Simulation summary

When La2ZnMo3O10 [I-4m2, tetragonal] (on the lattice of La2ZnTi3O10) is calculated with DFT-PBE, the mean density of states in a window of roughly ±0.4 eV centred on EF is 0.495 states/eV per atom.